Computed values

At the r2SCAN + SOC level, C16H16N4OS in P-1, No. 2 shows a valence-band spin splitting of 0.00 meV, a valence-band spin-splitting coefficient α of 0.00 eV Å, a CB spin splitting of 0.00 meV and a coefficient α of the linear-in-k spin splitting in the conduction band of 0.00 eV Å. At the r2SCAN level, La3Y2In in P-1 shows a volume of 32.6 Å³ per atom. According to r2SCAN, Co5 Ga1 Sc12 in Immm, No. 71 has a Vzz(Ga) of -4.39 ×10²¹ V/m², an electric field gradient asymmetry η at the gallium nucleus of 0.85, an unsigned quadrupole coupling constant (QCC) of Ga of 18.2 MHz and a max. NQR freq. (Ga) of 10.1 MHz. According to r2SCAN, Ga1 Ge7 Ti4 in I-4m2, No. 119 has a K0 of 119 GPa. According to r2SCAN, Ca2 Ce1 S4 in Pbam, No. 55 has an effective mass of electrons along the crystallographic c axis of 19 m₀. According to r2SCAN, Al2 Ba1 Mg9 in I41/amd, No. 141 has a plasma frequency of 2.87 eV, a Fermi velocity vF (rms) of 3.96 ×10⁵ m/s, a ρ0λ product of 25.8 ×10⁻¹⁶ Ω m², a lowest Drude plasma frequency of 2.54 eV, an ωp,max of 3.44 eV and a ρ × λ (best axis) of 19.5 ×10⁻¹⁶ Ω m². At the r2SCAN level, MnRhZn2 in Fm-3m shows an ε2 at 0.5 eV excluding the intraband (Drude) term of 35, an ε2 at 0.75 eV excluding the intraband (Drude) term of 26, an ε2 at 1 eV excluding the intraband (Drude) term of 26, an ε2 at 1.25 eV excluding the intraband (Drude) term of 31, an ε2 at 1.5 eV excluding the intraband (Drude) term of 26 and an ε2 at 2 eV excluding the intraband (Drude) term of 22. According to r2SCAN+rVV10, Br8 Ge2 K1 Sb1 in P-1, No. 2 has an average atomic basin volume of potassium from Bader analysis of 21.4 Å³, an average atomic basin volume of germanium from Bader analysis of 20.2 Å³, an average atomic basin volume of antimony from Bader analysis of 20.8 Å³ and an average atomic basin volume of bromine from Bader analysis of 38.7 Å³.